First-principles data

Within hybrid DFT (HSE06), tetragonal ScAgTe2 [P-421m] is found to have a theoretical energy band gap of 1.04 eV.
orthorhombic RbKAu2SeS [Amm2] (+0.5% (001) biaxial strain) was studied in DFT (PBEsol), where its volume equals 29.7 A^3/atom.
FrAgCu2Se2 [C2/m] was studied in r2SCAN+D3(BJ), where its wavenumber of the lowest-lying optical phonon at the Brillouin zone centre (negative if imaginary) equals 46.01 1/cm, its one-third of the trace of the high-frequency dielectric tensor equals 4.990 and its isotropically averaged refractive index n(λ → ∞) equals 2.234.
Within DFT (PBEsol), Al4GaN3O3 [Pmm2] is found to have a volume of 11.6 A^3/atom.
Within DFT (r2SCAN), rhombohedral Pb2Zn3STe4 [R3m] is found to have a volume of 32.6 A^3/atom.
hexagonal Zr5NbN6 [P-6m2] was studied in HSEsol, where its theoretical energy band gap equals 0.00 eV.
trigonal GaAl3B2As6 [P3m1] was studied in PET-OMAD-S (machine-learned potential), where its volume equals 19.7 A^3/atom.
Within SG4, RbNaMg2P2 [P4mm] is found to have an incompressibility of 25 GPa.
tetragonal Sc2Ag3 [I4/mmm] (7.5 GPa) was studied in PET-OMat-S (machine-learned potential), where its wavenumber of the lowest-lying optical phonon at the Brillouin zone centre (negative if imaginary) equals 99.12 1/cm.
BaFeTeO6 [P312] was studied in TASK, where its highest spin magnetic moment among all atomic sites equals 3.713 μ_B.
Within DFT (LDA), rhombohedral SrClBr [R-3m] (-0.5% (11-20) biaxial strain) is found to have a volume of 28.6 A^3/atom.
WC-type ruthenium monoboride (+2% (10-10) biaxial strain) was studied in hybrid DFT (HSE06), where its theoretical energy band gap equals 0.00 eV.